Compound	Space group	Case	Theory	Result
Mg3PtZn3Ge2	P-62m	-	optB88-vdW	mean density of states in a window of roughly ±0.2 eV centred on EF 0.284 states/eV per atom
IrLaSiC	P4/nmm	-	HSEsol	mean density of states in a window of roughly ±0.2 eV centred on EF 0.113 states/eV per atom
Y2SiSe	R-3m	on the lattice of Sc2SiSe	r2SCAN-L	mean density of states in a window of roughly ±0.2 eV centred on EF 0.235 states/eV per atom; average vF 4.947 10⁵ m/s
Ru6MoTi	P4/mmm	-	LDA	mean density of states in a window of roughly ±0.2 eV centred on EF 1.160 states/eV per atom
MgCuInSn	P3m1	-	SOGGA	mean density of states in a window of roughly ±0.2 eV centred on EF 0.269 states/eV per atom
ZnLaSi	I-4m2	with the lattice vectors of LaAuSi	vdW-DF2	mean density of states in a window of roughly ±0.2 eV centred on EF 0.673 states/eV per atom
Ca2PdAu	Fm-3m	-0.5% biaxial strain in the (110) plane	SOGGA	mean density of states in a window of roughly ±0.2 eV centred on EF 0.464 states/eV per atom; average vF 6.922 10⁵ m/s; ΔE vs. the undeformed cell 0.395 meV atom⁻¹; half-trace of the in-plane stress tensor (compression negative) -0.526 GPa
Ti2HfSi6	C222	-	HSE06	mean density of states in a window of roughly ±0.2 eV centred on EF 0.312 states/eV per atom
ordered Ba0.5Sr1.5CoPdN	Fmmm	-0.5% isotropic strain within the (010) plane	HSE06	mean density of states in a window of roughly ±0.2 eV centred on EF 0.320 states/eV per atom; ΔE vs. the undeformed cell 0.662 meV atom⁻¹; half-trace of the in-plane stress tensor (compression negative) -1.021 GPa
Ge2Sn7C	R3m	-	HSEsol	mean density of states in a window of roughly ±0.2 eV centred on EF 0.109 states/eV per atom
CuAuBa	P-6m2	-	vdW-DF2	mean density of states in a window of roughly ±0.2 eV centred on EF 0.337 states/eV per atom; average vF 6.326 10⁵ m/s
Ni2PdRuGe2	P4mm	-	MS1	mean density of states in a window of roughly ±0.2 eV centred on EF 0.696 states/eV per atom